Simulation summary

[r2SCAN+rVV10] clean W(110), bis(tert-butylimido)bis(dimethylamido)molybdenum adsorbed on a full inhibitor layer of bis(dimethylamino)dimethylsilane (bound by SiMe2(NMe2)2 → SiC4H12N* + C2H6N*; 1.3 per nm²), A = 1.48 nm² per cell (remark: not checked against measurements): molecular adsorption energy (negative if bound) = -0.78 eV
[optB88-vdW//r2SCAN+rVV10] amorphous SiO2 with 4.1 OH per 100 Å² of surface, (diisopropylamino)silane adsorbed, A = 1.45 nm² per cell (remark: not checked against measurements; one patch of a glass that a learned potential made; the reference surface relaxed to a lower form; the slab has a lower form): molecular adsorption energy (negative if bound) = -1.37 eV
[r2SCAN+rVV10] bare Ru(0001), tetrakis(dimethylamido)hafnium adsorbed on a full inhibitor layer of methoxytrimethylsilane (bound by SiMe3(OMe) → SiC4H11O* + ½ H2; 2.5 per nm²), less one molecule per cell,, 1.57 nm² cell (remark: not checked against measurements): molecular adsorption energy (negative if bound) = -1.67 eV
[r2SCAN+rVV10] amorphous Si3N4, surface groups: 4.3 NH2/nm² + 4.3 NH/nm², tricarbonyl(trimethylenemethane)ruthenium adsorbed on a full inhibitor layer of acetic acid (bound by AcOH + NH2* → C2H3O2* + NH3; 4.3 per nm²), A = 1.16 nm² per cell (remark: not checked against measurements; one patch of a glass that a learned potential made; the slab has a lower form): molecular adsorption energy (negative if bound) = -0.65 eV
[rev-vdW-DF2//r2SCAN+rVV10] amorphous Al2O3 with 7.2 OH per nm², N,N-dimethylaniline adsorbed, 1.11 nm² cell (remark: not checked against measurements; one patch of a glass that a learned potential made; the slab has a lower form): molecular adsorption energy (negative if bound) = -1.26 eV
[optB88-vdW//r2SCAN+rVV10] amorphous HfO2 with 6.7 OH per 100 Å² of surface, bis(ethylcyclopentadienyl)ruthenium adsorbed on a full inhibitor layer of ethanol (bound by EtOH + OH* → C2H5O* + H2O; 5.9 per nm²), less one molecule per cell,, A = 1.19 nm² per cell (remark: not checked against measurements; one patch of a glass that a learned potential made): molecular adsorption energy (negative if bound) = -1.16 eV